Crystal; Method; Remark; Result
amorphous Fe75P18W7; r2SCAN meta-GGA; a learned potential made the glass; "harmonic heat capacity at 100 K 0.216 J/(g K); harmonic heat capacity at 150 K 0.295 J/(g K); harmonic heat capacity at 200 K 0.337 J/(g K); harmonic heat capacity at 250 K 0.361 J/(g K); harmonic heat capacity at 300 K 0.376 J/(g K); harmonic heat capacity at 400 K 0.391 J/(g K)"
a-Se60Te30As10; r2SCAN+rVV10; a learned potential made the glass; "harmonic heat capacity at 500 K 0.264 J/(g K); harmonic heat capacity at 600 K 0.265 J/(g K)"
amorphous As30Se70; r2SCAN+rVV10; a learned potential made the glass; "harmonic heat capacity at 100 K 0.227 J/(g K); harmonic heat capacity at 150 K 0.268 J/(g K); harmonic heat capacity at 200 K 0.289 J/(g K); harmonic heat capacity at 250 K 0.299 J/(g K); harmonic heat capacity at 300 K 0.305 J/(g K); harmonic heat capacity at 400 K 0.312 J/(g K)"
a-ZrO2–TiO2 (61 mol% ZrO2, 39 mol% TiO2); r2SCAN+rVV10; a learned potential made the glass; "harmonic heat capacity at 100 K 0.191 J/(g K); harmonic heat capacity at 150 K 0.309 J/(g K); harmonic heat capacity at 200 K 0.403 J/(g K); harmonic heat capacity at 250 K 0.473 J/(g K); harmonic heat capacity at 300 K 0.524 J/(g K); harmonic heat capacity at 400 K 0.588 J/(g K)"
amorphous W64Ni36 alloy (at.%); r2SCAN meta-GGA; "a learned potential made the glass; some cells are partly ordered"; "harmonic heat capacity at 500 K 0.176 J/(g K); harmonic heat capacity at 600 K 0.177 J/(g K)"
a-(Y2O3)0.312(Ta2O5)0.288(TiO2)0.4; r2SCAN+rVV10; a learned potential made the glass; "harmonic heat capacity at 500 K 0.461 J/(g K); harmonic heat capacity at 600 K 0.477 J/(g K)"
a-In11Se89 (at.%); r2SCAN+rVV10; a learned potential made the glass; "harmonic heat capacity at 500 K 0.296 J/(g K); harmonic heat capacity at 600 K 0.297 J/(g K)"
amorphous As48Se52; r2SCAN+rVV10; a learned potential made the glass; "harmonic heat capacity at 500 K 0.318 J/(g K); harmonic heat capacity at 600 K 0.320 J/(g K)"
amorphous B34Y30Si19Al17 oxynitride with 5% N; r2SCAN+rVV10; a learned potential made the glass; "harmonic heat capacity at 100 K 0.231 J/(g K); harmonic heat capacity at 150 K 0.358 J/(g K); harmonic heat capacity at 200 K 0.461 J/(g K); harmonic heat capacity at 250 K 0.546 J/(g K); harmonic heat capacity at 300 K 0.615 J/(g K); harmonic heat capacity at 400 K 0.717 J/(g K)"
amorphous Ni76P24; r2SCAN meta-GGA; a learned potential made the glass; "harmonic heat capacity at 500 K 0.460 J/(g K); harmonic heat capacity at 600 K 0.466 J/(g K)"
a-Si59C30H11 (2.535 g/cm3); r2SCAN+rVV10; a learned potential made the glass; "harmonic heat capacity at 500 K 0.986 J/(g K); harmonic heat capacity at 600 K 1.04 J/(g K)"
a-Si0.85Sr0.15O0.7N0.76; r2SCAN+rVV10; a learned potential made the glass; "harmonic heat capacity at 500 K 0.826 J/(g K); harmonic heat capacity at 600 K 0.880 J/(g K)"
amorphous As23In7S70; r2SCAN+rVV10; a learned potential made the glass; "harmonic heat capacity at 100 K 0.291 J/(g K); harmonic heat capacity at 150 K 0.372 J/(g K); harmonic heat capacity at 200 K 0.421 J/(g K); harmonic heat capacity at 250 K 0.451 J/(g K); harmonic heat capacity at 300 K 0.470 J/(g K); harmonic heat capacity at 400 K 0.491 J/(g K)"
amorphous La44Ca30Ti26 alloy (at.%); r2SCAN meta-GGA; "a learned potential made the glass; the alloy has partly unmixed"; "harmonic heat capacity at 500 K 0.288 J/(g K); harmonic heat capacity at 600 K 0.289 J/(g K)"
amorphous Co60Fe19Si5B16 alloy (at.%); r2SCAN meta-GGA; a learned potential made the glass; "harmonic heat capacity at 500 K 0.481 J/(g K); harmonic heat capacity at 600 K 0.489 J/(g K)"
a-SnO2–In2O3 (68.4 mol% SnO2, 31.6 mol% In2O3); r2SCAN+rVV10; a learned potential made the glass; "harmonic heat capacity at 100 K 0.159 J/(g K); harmonic heat capacity at 150 K 0.233 J/(g K); harmonic heat capacity at 200 K 0.292 J/(g K); harmonic heat capacity at 250 K 0.335 J/(g K); harmonic heat capacity at 300 K 0.366 J/(g K); harmonic heat capacity at 400 K 0.405 J/(g K)"
a-Ge43Si24Se33 (at.%); r2SCAN+rVV10; a learned potential made the glass; "harmonic heat capacity at 500 K 0.376 J/(g K); harmonic heat capacity at 600 K 0.380 J/(g K)"
amorphous Al51Si37P12 oxide; r2SCAN+rVV10; a learned potential made the glass; "harmonic heat capacity at 100 K 0.257 J/(g K); harmonic heat capacity at 150 K 0.415 J/(g K); harmonic heat capacity at 200 K 0.550 J/(g K); harmonic heat capacity at 250 K 0.663 J/(g K); harmonic heat capacity at 300 K 0.756 J/(g K); harmonic heat capacity at 400 K 0.894 J/(g K)"
a-(Al2O3)0.304(B2O3)0.296(SiO2)0.4; r2SCAN+rVV10; a learned potential made the glass; "harmonic heat capacity at 100 K 0.282 J/(g K); harmonic heat capacity at 150 K 0.444 J/(g K); harmonic heat capacity at 200 K 0.586 J/(g K); harmonic heat capacity at 250 K 0.706 J/(g K); harmonic heat capacity at 300 K 0.807 J/(g K); harmonic heat capacity at 400 K 0.961 J/(g K)"
a-Hf0.54Al0.46O0.81N0.64; r2SCAN+rVV10; a learned potential made the glass; "harmonic heat capacity at 100 K 0.124 J/(g K); harmonic heat capacity at 150 K 0.191 J/(g K); harmonic heat capacity at 200 K 0.249 J/(g K); harmonic heat capacity at 250 K 0.294 J/(g K); harmonic heat capacity at 300 K 0.329 J/(g K); harmonic heat capacity at 400 K 0.376 J/(g K)"
amorphous Sb5S48Te47; r2SCAN+rVV10; a learned potential made the glass; "harmonic heat capacity at 500 K 0.299 J/(g K); harmonic heat capacity at 600 K 0.301 J/(g K)"
a-SiO2–P2O5 (97.4 mol% SiO2, 2.6 mol% P2O5); r2SCAN+rVV10; a learned potential made the glass; "harmonic heat capacity at 100 K 0.258 J/(g K); harmonic heat capacity at 150 K 0.407 J/(g K); harmonic heat capacity at 200 K 0.533 J/(g K); harmonic heat capacity at 250 K 0.640 J/(g K); harmonic heat capacity at 300 K 0.731 J/(g K); harmonic heat capacity at 400 K 0.872 J/(g K)"
a-HfO2–TiO2–TeO2 (18 mol% HfO2, 7 mol% TiO2, 75 mol% TeO2); r2SCAN+rVV10; a learned potential made the glass; "harmonic heat capacity at 500 K 0.412 J/(g K); harmonic heat capacity at 600 K 0.425 J/(g K)"
a-(HfO2)0.434(Al2O3)0.164(La2O3)0.151(TiO2)0.25; r2SCAN+rVV10; a learned potential made the glass; "harmonic heat capacity at 100 K 0.155 J/(g K); harmonic heat capacity at 150 K 0.234 J/(g K); harmonic heat capacity at 200 K 0.297 J/(g K); harmonic heat capacity at 250 K 0.344 J/(g K); harmonic heat capacity at 300 K 0.380 J/(g K); harmonic heat capacity at 400 K 0.425 J/(g K)"